Calculated properties

compound & symmetry & case & theory & result \\
\hline
monoclinic HgCs$_{2}$S$_{2}$ & #12 & - & MN12-SX & theoretical E$_{g}$ 2.2 eV \\
Ni2GeS4 & Fd-3m & +3% biaxial strain in the (001) plane & DFT (r2SCAN) & volume 17 A^3/atom \\
A15 V$_{3}$Ge & - & - & vdW-DF3-opt1 & N(E) within ~0.2 eV of E$_{F}$ 1.571 states/eV per atom \\
orthorhombic MgSr$_{5}$Ba$_{3}$ & #44 & biaxial ε$_{∥}$ = +0.75%, (010) plane & DFT (r2SCAN) & distance from Mg to its farthest first-shell neighbor 3.964 Å; strain along the (010) plane normal -0.717 % \\